First-principles data

a free-standing (100) film of 6 cation layers cut from α-PbO2-type (Pbcn) GeO2, indexed on a 4.3 × 5.3 × 4.8 Å cell, with 1 H2O taken up on each face per 25 Å² cell / r2SCAN+rVV10 (remark: not checked against measurements) / energy relative to bulk rutile (P42/mnm) and isolated H2O at 0 K 283.3 meV per cation / bulk energy difference ΔE (parent crystal minus P42/mnm rutile) 99.7 meV per cation